DFT results

Crystal; Case; Functional; Remark; Result
SiH4 on Si-terminated CoSi2(111) with a preadsorbed PF3 density of 1.8 × 10¹⁴ cm⁻²; supercell area of 1.12 nm²; rev-vdW-DF2; -; d(Si–H) in the adsorbate 1.49 Å
SiH3Cl adsorbed on Si-terminated TaSi2(10-12) precovered with 9.2 Cl per nm²; supercell area of 1.53 nm²; rev-vdW-DF2; "the surface itself rearranges; the layer rearranges into a lower form than its reference; may include a further rebuilding of the surface; the layer is metastable"; "d(Si–H) in the adsorbate 1.49 Å; d(Si–Cl) in the adsorbate 2.07 Å"